According to HSE06-D3(BJ)//r2SCAN+rVV10, a neutral Te atom on Si's site in H-passivated Si(110) (A = 1.25 nm² per surface cell) (remark: r2SCAN+rVV10 missed its lab check; includes a rearrangement of the surface) has a ΔE_seg from layer 6 to layer 2, negative when the atom prefers layer 2 of -0.20 eV.